DFT results

r2SCAN with semicore states predicts that a Zn atom (bonded to 4 O at 1.89 to 2.10 Å) (the lower in coupling of 2 such) in a-In–Ga–Zn–O with cation ratio In:Ga:Zn = 1:3:6 (melt-quench model no. 8, without defects) (remark: such values missed their lab check; a learned potential made the glass) has an electric quadrupole interaction constant C_Q(⁶⁷Zn) of -18.4 MHz.